{"compound": "orthorhombic K2LiNaS4Zn2", "space_group": "C222", "method": "DFT-PBEsol", "static k value": 13.2}
{"compound": "stannite-type CdCu2GeTe4", "system": "with the lattice vectors of Cu2ZnGeTe4", "method": "DFT (r2SCAN)", "remark": "without LO-TO splitting", "highest optical phonon frequency at Γ [cm⁻¹]": 239}
{"compound": "monoclinic MoNb3W2", "space_group": "P2/m", "system": "+2.25% uniaxial deformation along [001]", "method": "hybrid DFT (HSE06)", "average DOS within approximately ±0.2 eV of the Fermi level [states/eV per atom]": 0.583, "E_strain [meV atom⁻¹]": 5.032, "tension-positive uniaxial stress [GPa]": 4.085}
{"compound": "rhombohedral GeS3Sn", "space_group": "R-3", "method": "r²SCAN+rVV10", "remark": "doubtful: it relaxed to a cell whose proportions differ from the given one's by over 8%", "elastic stiffness c13 [GPa]": 18.54, "elastic stiffness c33 [GPa]": 18.14, "elastic stiffness c44 [GPa]": 11.40, "polycrystalline Poisson's ratio ν (Hill average)": 0.282}
{"compound": "Ba3SSe2", "space_group": "P-3m1", "method": "TASK", "electron band mass [mₑ]": 0.44}
{"compound": "tetragonal C2Hf3N", "space_group": "I4/mmm", "method": "PET-OMAD-S (machine-learned potential)", "ΔE_f [eV per atom]": -1.38}
{"compound": "tetragonal HfP2Sc", "space_group": "I4_1/amd", "method": "DFT (r2SCAN)", "ρ(300 K) [μΩ-cm]": 19.2}
{"compound": "cubic CoInIrLu", "space_group": "F-43m", "method": "DFT (r2SCAN)", "cell volume per atom [Å^3/atom]": 16.7}
{"compound": "Ru2Cu", "space_group": "P-6m2", "method": "PBEsol+SOC", "average DOS within approximately ±0.2 eV of the Fermi level [states/eV per atom]": 0.840, "highest spin magnetic moment among all atomic sites [Bohr magnetons]": 0.392, "max. abs. orbital moment on a single atom [Bohr magnetons]": 0.012}
{"compound": "tetragonal GaMoO4", "space_group": "I4_1md", "method": "hybrid DFT (HSE06)", "calculated bandgap [eV]": 1.98}
{"compound": "monoclinic CHgNP", "space_group": "P2_1/m", "method": "r²SCAN+rVV10", "remark": "doubtful: the cell and its end members may not have kept one structure", "mixing enthalpy with respect to P21/c HgCN2 and P21/c HgCP2 [meV atom⁻¹]": -210.3}
{"compound": "vacancy-ordered double perovskite Br6Cs2Ru", "method": "DFT (r2SCAN)", "highest spin magnetic moment among all atomic sites [Bohr magnetons]": 1.469}
{"compound": "orthorhombic Al2Ir", "space_group": "Pmmm", "method": "DFT (r2SCAN)", "K_0 [GPa]": 184}
{"compound": "cubic AgH6LiNaRh", "space_group": "F-43m", "method": "r²SCAN+D3(BJ)-ATM", "remark": "doubtful: the cell and its end members may not have kept one structure", "mixing enthalpy with respect to Fm-3m Na2LiRhH6 and Fm-3m Ag2LiRhH6 [meV atom⁻¹]": -7.808}
{"compound": "hexagonal IrRu", "space_group": "P-6m2", "method": "DFT (r2SCAN)", "ρ(300 K) [μΩ-cm]": 8.7}
{"compound": "LN-type O3TiZn", "system": "-1.5% uniaxial deformation along [0001]", "method": "hybrid DFT (HSE06)", "calculated E_g^dir [eV]": 4.644, "lab value": "unstrained O3TiZn (R-3): band gap 3.06 eV"}
{"compound": "orthorhombic O4Sn3Zn", "space_group": "Pmm2", "method": "r²SCAN+rVV10", "remark": "without LO-TO splitting", "highest optical phonon frequency at Γ [cm⁻¹]": 572}
{"compound": "rhombohedral CCdN2", "space_group": "R-3m", "system": "-0.75% uniaxial deformation along [11-20]", "method": "DFT (r2SCAN)", "E_strain [meV atom⁻¹]": 0.196, "tension-positive uniaxial stress [GPa]": -0.633}
{"compound": "cubic MoNbPtTi", "space_group": "F-43m", "method": "DFT (r2SCAN)", "average DOS within approximately ±0.2 eV of the Fermi level [states/eV per atom]": 0.915, "mean carrier speed at the Fermi energy [10⁵ m/s]": 3.340}
{"compound": "tetragonal Al2MoPt", "space_group": "P4/mmm", "method": "DFT-PBEsol", "crystal density [g/cc]": 9.914, "mean nearest-neighbor separation [Å]": 2.665, "unit cell dimension a [Å]": 4.178, "c [Å]": 3.310, "mean Mo-site bond distance (CN = 8) [Å]": 2.665}
{"compound": "orthorhombic LuMoN3", "space_group": "Ama2", "method": "DFT-PBEsol", "directional harmonic mean hole mass ⟨1/m_h*⟩⁻¹ [mₑ]": 0.776, "modulus of rigidity (Hill average) [GPa]": 65.22, "Hill-averaged Young's modulus [GPa]": 169.3, "polycrystalline Poisson's ratio ν (Hill average)": 0.298, "longitudinal sound velocity v_l (polycrystalline) [km s⁻¹]": 5.481}
{"compound": "Mn4GaAl", "space_group": "Cmmm", "system": "-3.6% biaxial strain in the (001) plane", "method": "SCAN+rVV10", "average DOS within approximately ±0.2 eV of the Fermi level [states/eV per atom]": 0.941}
{"compound": "HfV2AlIn3", "space_group": "Fmm2", "method": "PET-OMat-S (machine-learned potential)", "cell volume per atom [Å^3/atom]": 18.8}
{"compound": "KNaZnS2", "space_group": "C2/c", "method": "SevenNet-0 (machine-learned potential)", "lowest ω_opt(Γ) (< 0 if imaginary) [cm⁻¹]": 64.57}